1. rhombohedral PbZrO3 [R3m]: r2SCAN+rVV10 bulk modulus 136 GPa; vs observed: PbZrO3 (Pbam): bulk modulus 102 GPa
2. BeAl₂Se₄ [P4̄2m]: r2SCAN+rVV10 bulk modulus 59 GPa
3. Ga₂Te₅ (digallium pentatelluride) [C2/m]: r2SCAN+rVV10 bulk modulus 21 GPa
4. Sn2SbAs3 [I4/mmm]: r2SCAN+rVV10 bulk modulus 76 GPa
5. Ca₃Be₃Te₂O₁₂ [Ia3̄d]: r2SCAN bulk modulus 152 GPa
6. CuF2 [P42/mnm]: r2SCAN bulk modulus 61 GPa
7. ZrTi₂B₆ [P6/mmm]: r2SCAN bulk modulus 252 GPa
8. tetragonal cerium dicarbide: r2SCAN bulk modulus 82 GPa
9. VCr3B8 [Pm]: PBEsol bulk modulus 293 GPa
10. RhIr₂Sn₃ [Pmc2₁]: r2SCAN bulk modulus 164 GPa
11. Au4Cd3Zn [Cmmm]: r2SCAN bulk modulus 111 GPa
12. Ag2MgGeTe4 [I-4]: r2SCAN+rVV10 bulk modulus 44 GPa
13. Mo₂Re [P3̄m1]: r2SCAN+rVV10 bulk modulus 315 GPa
14. CaCuPt₂O₆ [C2/m]: r2SCAN+U bulk modulus 100 GPa
15. BaLa₂Th(BO₃)₄ [P1̄]: r2SCAN bulk modulus 101 GPa
16. TmAgSn [F4̄3m]: r2SCAN+rVV10 bulk modulus 85 GPa
17. Pd₂AuZn [P4/mmm]: r2SCAN bulk modulus 163 GPa
18. Cs₂K₂Se [R3̄m]: r2SCAN bulk modulus 6 GPa
19. InGa₂Al₂Sb₅ [C2]: r2SCAN+rVV10 bulk modulus 54 GPa
20. TlSiTe₃ [R3̄]: r2SCAN bulk modulus 19 GPa
21. TaCrGe [P-62m]: r2SCAN bulk modulus 156 GPa
22. NbNiOs [Pnma]: r2SCAN bulk modulus 262 GPa
23. La2CuSbSe4S [Pnma]: r2SCAN+rVV10 bulk modulus 62 GPa
24. Nb₂Mo₂C₃ [C2/m]: PBEsol bulk modulus 228 GPa
25. Cs₂Pd₃SnSe₆ [R3̄m]: r2SCAN+rVV10 bulk modulus 29 GPa
26. MgHgSeS [R3m]: r2SCAN+rVV10 bulk modulus 55 GPa
27. RuPo2 [Pnnm]: r2SCAN bulk modulus 97 GPa
28. PtBeSi [Pnma]: r2SCAN bulk modulus 178 GPa
29. GeSb₃O₆ [P2₁]: r2SCAN+rVV10 bulk modulus 36 GPa
30. AlSiPN₄ [P2₁/m]: r2SCAN bulk modulus 225 GPa
31. Mg₂NiZnGe₂ [P4̄m2]: PBEsol bulk modulus 82 GPa
32. rock salt yttrium monoxide: PBEsol bulk modulus 158 GPa